First-principles data

PBE+D3(BJ) run on Sb2SSeTe, sheet, two layers, turned 180°, Te over Sb finished: calculated band gap = 0.32 eV
mBJ run on As1 Ge1 P1 Zn1 (space group I2_12_12_1, no. 24), periodic 1/1 multilayer finished: calculated band gap = 1.62 eV
HSE06@PBE run on lanthanum yttrium aluminum oxide (LaY2AlO6) (space group R3, no. 146) finished: calculated band gap = 5.78 eV
RPBE run on intermetallic Mn2RhCo (space group Fm-3m, no. 225) finished: calculated band gap = 0.00 eV
PBE+D3(BJ) run on Al2TeSe, sheet, two layers, parallel, Se over Al finished: calculated band gap = 1.34 eV
AM05 run on molybdenum oxide (MoO3) (space group P4/nmm, no. 129) finished: calculated band gap = 0.00 eV [measured: MoO3 (Pnma): optical gap = 3.05 eV]
HSE06@PBE run on ordered InAl0.5Ga0.5O3 (space group R3, no. 146), periodic 2/2 multilayer finished: calculated band gap = 3.44 eV
PBE+D3(BJ) run on Nb1 S1 Se1 (space group P-6m2, no. 187) finished: calculated band gap = 0.00 eV
r²SCAN run on half-Heusler LuPtBi finished: calculated band gap = 0.00 eV
HSE06@PBE run on Bi2 S1 Te2, nanosheet, 180°-twisted bilayer, Te-on-Te stacking finished: calculated band gap = 1.21 eV
HSE06 run on ordered InSe0.5S0.5, nanosheet, bilayer, one layer rotated by 180°, Se at the hollow site finished: calculated band gap = 1.94 eV
PBEsol run on Ge1 Nb1 Si3 Ta2 Zr1 (space group Pm, no. 6), periodic 1/1 multilayer finished: calculated band gap = 0.00 eV